First-principles data

Crystal  Symmetry  Case  Functional  Remark  Ionisation energy [eV]
CdZn2S3  I-4m2, No. 119  (100) facet, 3.9 Å thick film  PBE  -  5.99
ordered InSe0.5S0.5  R3m, No. 160  atomically thin sheet, 2-layer stack  optB88-vdW  doubtful  5.96
BaS2  Cmcm, No. 63  (001) facet, 6.0 Å thick film  PBE+D3(BJ)  -  3.68
InTe  P63/mmc, No. 194  atomically thin sheet, 3-layer stack  HSE06@PBE  -  5.12
matlockite-type SrFBr  P4/nmm, No. 129  (100) facet, 8.3 Å thick film  rVV10  -  6.02
PdTeSe  P3m1  (11-20) surface, 3.9 Å film  PBEsol  -  4.27
ordered In0.5Al0.5N  R3m, No. 160  (11-20) facet, 9.9 Å thick film  LAK  -  5.39
InGaPAs  Pm, No. 6  (010) facet, 6.1 Å thick film  PBEsol  -  5.22
BiSb3Te6  -  sheet  LDA  -  5.21
CsTlClI  P4mm, No. 99  (110) facet, 13.7 Å thick film  HSE06@PBE  -  5.43
AgTlTe  Pnma, No. 62  (010) facet, 4.8 Å thick film  PBEsol  -  4.00
tetradymite-type Bi2Se2Te  -  atomically thin sheet, layer count 1  PBEsol+D3  -  5.92